Within HSE06, LiScVF₆ [P4₂nm, No. 102] is found to have a computed band gap of 3.7 eV. C₁₀H₆O₄N₄ [Fmmm, No. 69] was studied in HSE06, where its computed band gap equals 3.0 eV.